Simulation summary

According to r2SCAN on HSE06 geometries, the Mn_Ga-Si_Ga complex in GaN (charge 0, spin 5/2, about Cs symmetry, nucleus: Ga with 4 N at 1.90 to 1.96 Å, 3.19 Å from the atom with the most spin, mean of 2 alike) has a ⁶⁹Ga quadrupole coupling constant of -10.7 MHz and a spin-up minus spin-down electron count in the atom's Voronoi cell of 0.011 electrons.